Computed values

Calculations on rhombohedral HfTi2CrN4 in R3m with r2SCAN yield a magnetic moment of 0.27 μB/atom.
With PBEsol, we obtain for tetragonal GaNiPdMn in I-4m2 a magnetic moment of 1.01 μB/atom.
With PBEsol, we obtain for monoclinic Pd5Pt2Fe2 in C2/m (antiferromagnetic order between adjacent (110) planes) a magnetic moment of 0.00 μB/atom.
With LDA, we obtain for orthorhombic AgNi in Pmma (ferromagnetically ordered) a magnetic moment of 0.14 μB/atom.
Calculations on rhombohedral ZrV3S8 in R-3m (in the unit cell of Hf3ZrS8) with LDA yield a magnetic moment of 0.26 μB/atom.
Calculations on tetragonal AlAg2Ti in P4/mmm with v2-sregTM yield a magnetic moment of 0.25 μB/atom.
Calculations on rhombohedral CuSrF6 in R-3m with HSE06 yield a magnetic moment of 0.12 μB/atom.
With LDA, we obtain for cubic MoMnBa2O6 in Fm-3m a magnetic moment of 0.33 μB/atom.
Calculations on tetragonal NiPt3 in P4/mmm (under uniaxial strain of -0.8% in the [001] direction) with AM05 yield a magnetic moment of 0.35 μB/atom.
Calculations on rhombohedral NbCr3Ag2S8 in R-3m (parallel spin configuration) with PBEsol yield a magnetic moment of 0.61 μB/atom.
Calculations on hexagonal CoMn2N in P-6m2 with HSE06 yield a magnetic moment of 1.95 μB/atom.
With PBEsol, we obtain for L21 GaIr2Mn a magnetic moment of 1.01 μB/atom.
Calculations on hexagonal americium tribromide in P63/m with r2SCAN yield a magnetic moment of 1.50 μB/atom.
Calculations on monoclinic H2MnO2 in C2/m with LDA+U yield a magnetic moment of 0.00 μB/atom.
Calculations on triclinic MnCu2AgSe4 in P1 with HSE06 yield a magnetic moment of 0.25 μB/atom.
Calculations on monoclinic NiPd8Fe2 in C2/m with PBEsol yield a magnetic moment of 0.87 μB/atom.
Calculations on tetragonal MnLa2BaS5 in I4/mcm (antiferromagnetic order between adjacent (101) planes) with vdW-DF-C09 yield a magnetic moment of 0.00 μB/atom.
Calculations on orthorhombic AlCuAgCo in Pmmm (in the unit cell of PtAgCuAl) with PBEsol yield a magnetic moment of 0.00 μB/atom.
With PBEsol+SOC, we obtain for hexagonal WMnC2 in P63/mmc (in the unit cell of MnWN2) a magnetic moment of 0.10 μB/atom.
Calculations on orthorhombic erbium oxyfluoride in Cmme with PBEsol+SOC yield a magnetic moment of 0.00 μB/atom.
Calculations on cubic Ga4ZnMnO8 in F-43m (-1% isotropic strain within the (111) plane) with r2SCAN yield a magnetic moment of 0.36 μB/atom.
With PBEsol, we obtain for rhombohedral Cr2NiScO6 in R3 (under uniaxial strain of -1.2% in the [11-20] direction) a magnetic moment of 0.30 μB/atom.
Calculations on trigonal NiSr2F6 in P-3m1 with PBEsol yield a magnetic moment of 0.22 μB/atom.
With r2SCAN, we obtain for cubic GaCoMnTi in F-43m (remark: doubtful) a magnetic moment of 1.08 μB/atom.